Hf6CuAs2 [P-62m, no. 189] by HSE06 -> electronic density of states near the Fermi level (within about 0.2 eV) 0.548 states/eV per atom
Au3Ga2Al [Pmmn], (001) surface, 15.7 Å film by N12 -> electronic density of states near the Fermi level (within about 0.2 eV) 0.300 states/eV per atom
Pd2NiAu [R-3m, no. 166], (10-10) facet, t_film = 6.4 Å by r2SCAN -> electronic density of states near the Fermi level (within about 0.2 eV) 0.720 states/eV per atom, degree of spin polarisation around E_F -54.04 %, highest spin moment of any atom 1.206 μ_B
Sc5MnCu4 [P4/mmm, no. 123] by HSE06 -> electronic density of states near the Fermi level (within about 0.2 eV) 0.566 states/eV per atom, degree of spin polarisation around E_F -6.91 %, highest spin moment of any atom 3.926 μ_B
VIr3In2 [P4/mmm, no. 123], (110) facet, t_film = 8.2 Å by PBEsol -> electronic density of states near the Fermi level (within about 0.2 eV) 0.743 states/eV per atom
ZrPd2In [P4/mmm, no. 123], (110) facet, t_film = 7.2 Å by vdW-DF3-opt2 -> electronic density of states near the Fermi level (within about 0.2 eV) 0.766 states/eV per atom
Mo3Cr4 [I4/mmm], (110) surface, 10.5 Å film by v2-sregTM -> electronic density of states near the Fermi level (within about 0.2 eV) 0.851 states/eV per atom
InGeTe3 [P2_1/m, no. 11], (100) facet, t_film = 11.1 Å by PBEsol -> electronic density of states near the Fermi level (within about 0.2 eV) 0.403 states/eV per atom